transition-state theory on r²SCAN+rVV10 predicts that the reaction [O]* + Mo(CO)6 → [O]Mo(CO)5* + CO at a full inhibitor layer of CF3COOH (bound by CF3COOH → C2OF3* + O* + ½ H2; 3.4 per nm²) on bare W(110) (1.48 nm² cell, gas at 10 Pa) (remark: not checked against measurements; no saddle was found; the products lie above the transition state; with estimated vibrations) has a log10(r_net / s⁻¹) per site at 150 °C, competing reactions neglected of -9.0, a log10(r_net / s⁻¹) per site at 250 °C, competing reactions neglected of -6.8 and a log10(r_net / s⁻¹) per site at 350 °C, competing reactions neglected of -5.3.

transition-state theory on rev-vdW-DF2//r²SCAN+rVV10 gives the reaction O-[C4H12NSi]* + MoOCl4 → O-MoCl4(O[C4H12NSi])* at a full inhibitor layer of bis(dimethylamino)dimethylsilane (bound by SiMe2(NMe2)2 + H* → SiC4H12N* + C2H7N; 2.1 per nm²), less one molecule per cell, on amorphous SiO2 with 4.1×10¹⁴ OH/cm² (in-plane cell area 1.45 nm², pressure of the gas 10 Pa) (remark: not checked against measurements; one patch of a glass that a learned potential made; the adsorbed precursor is ionized, so this holds only at about one per cell; the product can fall back, so it assumes a further step that takes 1 s; the reference layer relaxed to a lower form; the slab has a lower form; with estimated vibrations) a log10(r_net / s⁻¹) per site at 250 °C, competing reactions neglected of -15.6, a log10(r_net / s⁻¹) per site at 400 °C, competing reactions neglected of -14.3 and a log10(r_net / s⁻¹) per site at 550 °C, competing reactions neglected of -14.0.

transition-state theory on ωB97M-V//r²SCAN+rVV10 gives the reaction [C6H4N3]* + Ru(EtCp)2 → EtCp* + [C6H4N3]Ru(EtCp) (Ru(EtCp)2 = bis(ethylcyclopentadienyl)ruthenium) at a full inhibitor layer of benzotriazole (bound by benzotriazole + NH2* → C6H4N3* + NH3; 3.4 per nm²), less one molecule per cell, on amorphous Si3N4 with 4.3 NH2 and 4.3 NH per nm² (1.16 nm² cell, gas at 10 Pa) (remark: not checked against measurements; from a constrained structure, not a true saddle; its edge-sharing tetrahedra may be unusually reactive; one patch of a glass that a learned potential made; the final products' energy is unknown; the slab has a lower form; with estimated vibrations) a log10(r_net / s⁻¹) per site at 150 °C, competing reactions neglected of -53.3, a log10(r_net / s⁻¹) per site at 250 °C, competing reactions neglected of -42.8 and a log10(r_net / s⁻¹) per site at 350 °C, competing reactions neglected of -36.2.

transition-state theory on optB88-vdW//r²SCAN+rVV10 gives the reaction C4H12NSi* + H2 → C4H13NSi + H* at a full inhibitor layer of bis(dimethylamino)dimethylsilane (bound by SiMe2(NMe2)2 + H* → SiC4H12N* + C2H7N; 1.8 per nm²) on amorphous Al2O3 with 7.2×10¹⁴ OH/cm² (in-plane cell area 1.11 nm², pressure of the gas 10 Pa) (remark: r2SCAN+rVV10 missed its lab check on layers' densities and losses; one patch of a glass that a learned potential made; the slab has a lower form; with estimated vibrations) a log10(r_net / s⁻¹) per site at 150 °C, competing reactions neglected of -26.4, a log10(r_net / s⁻¹) per site at 250 °C, competing reactions neglected of -20.6, a log10(r_net / s⁻¹) per site at 350 °C, competing reactions neglected of -16.7 and a log10(r_net / s⁻¹) per site at 450 °C, competing reactions neglected of -13.8.

transition-state theory on optB88-vdW//r²SCAN+rVV10 predicts that the reaction Ru(EtCp)2 → C14H17Ru* + H* (by C-H scission; Ru(EtCp)2 = bis(ethylcyclopentadienyl)ruthenium) at a full inhibitor layer of CF3COOH (bound by CF3COOH → C2O2F3* + ½ H2; 6.3 per nm²) on clean Ru(0001) (in-plane cell area 1.57 nm², pressure of the gas 10 Pa) (remark: not checked against measurements; from a constrained structure, not a true saddle; the final products' energy is unknown; the inhibitors move aside, over an unknown barrier; with estimated vibrations) has a log10(r_net / s⁻¹) per site at 150 °C, competing reactions neglected of -43.5, a log10(r_net / s⁻¹) per site at 250 °C, competing reactions neglected of -35.5 and a log10(r_net / s⁻¹) per site at 350 °C, competing reactions neglected of -30.0.

transition-state theory on r²SCAN+rVV10 gives the reaction [C2H5O]* + Hf(OtBu)4 → OtBu* + [C2H5O]Hf(OtBu)3 (Hf(OtBu)4 = tetrakis(tert-butoxo)hafnium) at a full inhibitor layer of ethanol (bound by EtOH + OH* → C2H5O* + H2O; 5.9 per nm²) on amorphous HfO2 with 6.7×10¹⁴ OH/cm² (in-plane cell area 1.19 nm², pressure of the gas 10 Pa) (remark: not checked against measurements; crowded by its periodic images; from a constrained structure, not a true saddle; in the adsorbed product the ligand only bridges to the surface; one patch of a glass that a learned potential made; the constraint may raise the top; the separated products may be too high; with estimated vibrations) a log10(r_net / s⁻¹) per site at 150 °C, competing reactions neglected of -31.6, a log10(r_net / s⁻¹) per site at 250 °C, competing reactions neglected of -27.1 and a log10(r_net / s⁻¹) per site at 350 °C, competing reactions neglected of -24.1.

transition-state theory on optB88-vdW//r²SCAN+rVV10 gives the reaction AlMe3 → AlMe2* + Me* (AlMe3 = trimethylaluminium) at a full inhibitor layer of acetic acid (bound by AcOH → C2H3O2* + ½ H2; 6.7 per nm²) on clean Cu(111) (in-plane cell area 1.48 nm², pressure of the gas 10 Pa) (remark: not checked against measurements; from a constrained structure, not a true saddle; the inhibitors move aside, over an unknown barrier; with estimated vibrations) a log10(r_net / s⁻¹) per site at 150 °C, competing reactions neglected of -1.9, a log10(r_net / s⁻¹) per site at 250 °C, competing reactions neglected of -1.5 and a log10(r_net / s⁻¹) per site at 350 °C, competing reactions neglected of -1.4.